4H-SiC [P63mc], C on Si's site next to Cl on C's site, 4H polytype, charge 0, Cs symmetry, atom: the defect's C, with 3 C as neighbours / PBEsol at r2SCAN's lattice / single-atom (Einstein) wavenumber (stiffest axis, with all other atoms held) 788 cm-1